DFT results

With HSE06 on r²SCAN geometries, we obtain for an O atom (bonded to 2 Ga and 1 Zn; to 1 Ga and 2 Zn without the defect; 3.70 Å from the defect) at interstitial H (charge +1; as a hydroxyl; nearest metals Ga at 2.3 Å, Zn at 2.4 Å, Zn at 2.6 Å, In at 2.8 Å and In at 2.8 Å) in InGaZnO$_4$ with an amorphous structure (remark: such values missed their lab check; a learned potential made the glass; includes a lasting rearrangement of the glass; the sign means little, as η is near 1) a quadrupole coupling C_Q of ¹⁷O of 4.75 MHz.